[rVV10] orthorhombic palladium diselenide: heat of formation = -0.24 eV per atom
[DFT-HSE06] LuMnO3 (space group P63cm): net magnetization = 0.27 μB/atom